When a (110) film of Zr2NbIn (about 12 Å thick, with Al for the outermost In) is calculated with DFT (PBEsol), the electron work function is 4.20 eV. When Ge substituting for As (site 2 of 2) in a sheet of As2O3 (1 in 8) is calculated with DFT (PBEsol), the total spin magnetic moment of the cell is 1 Bohr magnetons and the maximum site-projected spin moment is 0.142 Bohr magnetons. When Mo2Sn2S7Te [No. 8] is calculated with r2SCAN+D3(BJ), the density of states N(E) averaged over approximately E_F ± 0.4 eV is 0.377 states/eV per atom. When Se substituting for O in rock-salt ZnO [Fm-3m] (1 in 27) is calculated with mBEEF (remark: doubtful: it includes the strain energy of another functional's geometry), the substitutional energy is 4.47 eV. When ZnAg2SiTe4 [No. 42] is calculated with hybrid DFT (HSE06), the calculated band gap E_g is 0.94 eV. We ran DFT (LDA) on Ag6Cu [R-3] (remark: doubtful: it includes the strain energy of another functional's geometry) and found that its E_form is 0.08 eV per atom. We ran BEEF-vdW on 6R-tantalum diselenide [No. 160] and found that its density of states N(E) averaged over approximately E_F ± 0.4 eV is 0.554 states/eV per atom. When SnSc2MgO6 [No. 164] is calculated with BLYP (remark: doubtful), the harmonic average of the effective mass of holes over crystal directions is 1.886 m0. We ran r2SCAN+D3(BJ) on Te-site Br in ordered MoS1.5Te0.5 [No. 164] (on 1 of 6 sublattice sites) and found that its substitutional energy is 0.26 eV. When a free-standing 2D crystal of nickel(II) telluride [No. 160] (3L) is calculated with DFT (LDA), the electron work function is 4.78 eV. When the (11-20) HgMnRb2Cl6 surface [No. 148] (d_slab = 10.9 Å) is calculated with DFT (r2SCAN) (remark: not the ground state), the net spin moment is 0.50 μB per atom. When Cr2MoZrC2 [No. 99] is calculated with r2SCAN+rVV10, the density of states N(E) averaged over approximately E_F ± 0.4 eV is 0.579 states/eV per atom. When vanadium-site Co in AlB2-type vanadium diboride [No. 191] (on 1 of 8 sublattice sites) is calculated with DFT (PBEsol), the density of states N(E) averaged over approximately E_F ± 0.4 eV is 0.436 states/eV per atom, the spin polarization near E_F is -2.17 %, the total spin magnetic moment of the cell is 1.995 Bohr magnetons and the maximum site-projected spin moment is 0.911 Bohr magnetons. We ran BLYP on W-site Cd in D019 Ir3W (on 1 of 6 sublattice sites) and found that its density of states N(E) averaged over approximately E_F ± 0.4 eV is 0.506 states/eV per atom. When Pt2W [No. 63] is calculated with PET-OMat-S (machine-learned potential), the volume is 15.5 Å³ per atom. When a (001) film of Cu2Al (about 11 Å thick, with Sn for the outermost Al) is calculated with DFT (PBEsol), the density of states N(E) averaged over approximately E_F ± 0.2 eV is 0.332 states/eV per atom.